[DD-r2SCAN] diamond cubic silicon, As_Si-Si_i associate, ground-state structure at each charge state q (remark: the pair may not be bound): lowest principal elastic dipole moment at charge +3 and EF = Ev (positive sign: defect expands the lattice) = 8.7 eV, intermediate principal value of the force dipole tensor (elastic dipole, positive for dilation of the crystal) in the +3 charge state, EF at the valence band top = 9.7 eV, highest elastic dipole principal value for the defect with charge +3, Fermi level at the top of the valence band (expansion positive) = 10.4 eV
[r2SCAN ΔSCF on r2SCAN+rVV10 geometries] bare non-crystalline InGaZnO4, surface O atom (bonded to Ga, and to Si of the adsorbate; 0.3 Å below the adsorbate-free surface's top heavy atom) beside reacted SiHCl3 (split into Cl2HSi (on O and Zn) and Cl (on Ga)), adsorbate coverage of 0.86 per nm² (remark: its lab check passed, but had no case like this; one small patch, and a learned potential made the glass; other products may be lower): EB(O 1s) (adsorbate-free surface E_vac = 0, calibrated to one experimental line) = 537.35 eV, O 1s chemical shift referenced to the substrate's own O 1s line = 1.31 eV, O 1s initial-state shift vs. the substrate line = 0.31 eV, final-state (screening) contribution to the O 1s binding energy shift from the substrate line = 1.00 eV